First-principles data

compound & symmetry & case & method & remark & ballistic Landauer conductance normalised to wire cross-sectional area (axial current, 300 K) [×10¹⁵ S/m²] \\
\hline
TaC (tantalum monocarbide) & Fm$\bar{3}$m & free-standing 0.44 nm diameter [100] nanowire, 6-atom Ta$_{3}$C$_{3}$ repeat unit, competing spin configuration, largest moment 0.04 μB, sum of moments 0.08 μB & r²SCAN & not checked against measurements; very sensitive to the Fermi level; another spin state competes & 0.634 \\